Task: estimate the SevenNet-l3i5 (machine-learned potential) result for Hg2STe in R3m, no. 160.
Answer: formation enthalpy -0.11 eV per atom

Task: estimate the MACE-MPA-0 (machine-learned potential) result for Ti3Ag3Au in Cmmm.
Answer: formation enthalpy -0.11 eV per atom

Q: What does RPA@PBEsol give for Li3Ga in Fm-3m (remark: doubtful: it includes the strain energy of another functional's geometry)?
A: The formation enthalpy is -0.20 eV per atom.

Q: What does DFT-PBEsol give for Li4Co7O16 in P2_1, no. 4?
A: The formation enthalpy is -1.24 eV per atom.

Task: estimate the DFT-r2SCAN result for NaBaCdAs in P4/nmm, no. 129.
Answer: formation enthalpy -0.52 eV per atom

Task: estimate the rVV10 result for CdSnSeTe in P3m1, no. 156.
Answer: formation enthalpy -0.28 eV per atom

Q: What does DFT-PBEsol give for In6GaSb7 in R3?
A: The formation enthalpy is -0.08 eV per atom.

Task: estimate the DFT (LDA) result for C15 UIr2 (remark: doubtful: it includes the strain energy of another functional's geometry).
Answer: formation enthalpy -0.43 eV per atom

Q: What does DFT-r2SCAN give for AuAl in P2_1/m, no. 11?
A: The formation enthalpy is -0.41 eV per atom.
When AuAl (phase not stated) is measured, the formation enthalpy is -77.4 kJ/mol (assumed ordered).

Task: estimate the r2SCAN+rVV10 result for SrPdPO6 in P312, no. 149.
Answer: formation enthalpy -1.80 eV per atom

Task: estimate the DFT-HSE06 result for RuGaH6 in R-3, no. 148 (remark: doubtful: it relaxed to a cell whose proportions differ from the given one's by over 8%).
Answer: formation enthalpy 0.30 eV per atom

Q: What does DFT (LDA) give for W3GaC2 in P6_3/mmc, no. 194 (remark: doubtful: it includes the strain energy of another functional's geometry)?
A: The formation enthalpy is 0.09 eV per atom.

Task: estimate the DFT-PBEsol result for Rh3Au in Cmmm, no. 65.
Answer: formation enthalpy 0.18 eV per atom

Q: What does DFT-HSE06 give for Li2SrGeS3Se in Cm, no. 8?
A: The formation enthalpy is -1.33 eV per atom.

Q: What does DFT-r2SCAN give for CaCoRuGe2 in I-4m2, no. 119?
A: The formation enthalpy is -0.48 eV per atom.

Task: estimate the r2SCAN+D3(BJ) result for Zr2PtS2Se4 in P3m1, no. 156.
Answer: formation enthalpy -1.30 eV per atom

Q: What does optB88-vdW give for Mo2Se3Te in R3m (remark: doubtful: it includes the strain energy of another functional's geometry)?
A: The formation enthalpy is -0.54 eV per atom.

Task: estimate the PET-OMat-S+D3(BJ) (machine-learned potential) result for C18H12N4 in P-1, no. 2.
Answer: formation enthalpy 0.05 eV per atom

Q: What does vdW-DF3-opt1 give for Ga2B2NAs3 in Amm2, no. 38?
A: The formation enthalpy is 0.11 eV per atom.

Q: What does DFT-HSE06 give for KMoBr6 in R-3m, no. 166 (remark: doubtful: it relaxed to a cell whose proportions differ from the given one's by over 8%)?
A: The formation enthalpy is -0.92 eV per atom.

Task: estimate the DFT (LDA) result for Ag2HgSnS2Te2 in C2 (remark: doubtful: it includes the strain energy of another functional's geometry).
Answer: formation enthalpy -0.16 eV per atom

Q: What does BEEF-vdW give for SrPb4O5 in C2/m (remark: doubtful: it includes the strain energy of another functional's geometry)?
A: The formation enthalpy is -1.39 eV per atom.

Task: estimate the DFT-PBEsol result for Hf3ZrSi2Te2 in P3m1.
Answer: formation enthalpy -0.82 eV per atom

Q: What does DFT-r2SCAN give for GaAlPSb in Pmc2_1, no. 26?
A: The formation enthalpy is -0.37 eV per atom.